Computed values

Crystal  Space group  Case  Method  Ionisation energy by HSE06 [eV]  Electron affinity by HSE06 [eV]
La2BiTaO7  Cmcm  (011) surface, atoms: as cut, against: InP  HSE06, as a correction to r²SCAN+rVV10  7.06  3.53
layered monoclinic germanium diselenide(001) surface  -  -  HSE06, as a correction to r²SCAN+rVV10  6.34  3.90